DFT results

Compound, Symmetry, System, Theory, Remark, Result
hafnium germanate, Cmmm, "(100) slab, 13.2 Å slab", GGA-PBE, -, mean NN distance 1.924 angstrom; film thickness t from the outermost nuclear positions 12.73 angstrom; minimum distance between any two atoms 1.801 angstrom
Si3CGe2, I-4m2, "(100) surface, 7.2 Å film", LDA, -, mean NN distance 2.124 angstrom; film thickness t from the outermost nuclear positions 6.282 angstrom; minimum distance between any two atoms 1.834 angstrom
B20 PtAl, P213, "(001) surface, 9.7 Å film", r²SCAN, -, mean NN distance 2.538 angstrom; film thickness t from the outermost nuclear positions 7.995 angstrom; minimum distance between any two atoms 2.498 angstrom
Sr2HfZrO6, R3m, -, GGA-PBE, doubtful, mean NN distance 2.196 angstrom; average distance from Sr to its 3 nearest neighbors 2.755 angstrom
wurtzite indium mononitride, -, "(10-10) slab, 9.2 Å slab", GGA-PBEsol, -, mean NN distance 2.089 angstrom; film thickness t from the outermost nuclear positions 7.158 angstrom; minimum distance between any two atoms 2.035 angstrom
MoRuSi, F-43m, "(110) surface, 6.1 Å film", r²SCAN, -, mean NN distance 2.428 angstrom; film thickness t from the outermost nuclear positions 4.060 angstrom; minimum distance between any two atoms 2.370 angstrom
tetragonal tungsten silicide, I4/mmm, "(001) slab, 15.7 Å slab", GGA-PBE, -, mean NN distance 2.585 angstrom; film thickness t from the outermost nuclear positions 14.30 angstrom; minimum distance between any two atoms 2.550 angstrom
B31 nickel monosilicide, -, "(100) slab, 10.4 Å slab", GGA-PBE, -, mean NN distance 2.285 angstrom; film thickness t from the outermost nuclear positions 9.455 angstrom; minimum distance between any two atoms 2.245 angstrom
LiCu3, I4/mmm, "(100) surface, 7.3 Å film", GGA-PBE, -, mean NN distance 2.500 angstrom; film thickness t from the outermost nuclear positions 6.012 angstrom; minimum distance between any two atoms 2.450 angstrom
rock-salt lead monosulfide, -, "(001) slab, 14.9 Å slab", r²SCAN, -, mean NN distance 2.835 angstrom; film thickness t from the outermost nuclear positions 11.75 angstrom; minimum distance between any two atoms 2.793 angstrom
Hg5STe4, Imm2, "(100) surface, 9.1 Å film", GGA-PBEsol, -, mean NN distance 2.663 angstrom; film thickness t from the outermost nuclear positions 7.454 angstrom; minimum distance between any two atoms 2.483 angstrom
Mg2CdO3, Immm, "(010) slab, 9.0 Å slab", GGA-PBE, -, mean NN distance 2.159 angstrom; film thickness t from the outermost nuclear positions 7.003 angstrom; minimum distance between any two atoms 2.099 angstrom